Simulation summary

α-cristobalite SiO2(101) with 2.4 OSiMe3 and 2.4 OH per nm², C atom (bonded to 2 H, C and Al; C-C 1.53 Å, C-Al 1.97 Å; one of 2 alike) of intact adsorbed AlEt3, coverage 0.61 per nm² by PBEsol ΔSCF on r2SCAN+rVV10 geometries (remark: its lab check passed, but had no case like this; one of several forms of this termination) → core-level C 1s binding energy (from the vacuum level of the adsorbate-free surface, calibrated to one measured line) 287.62 eV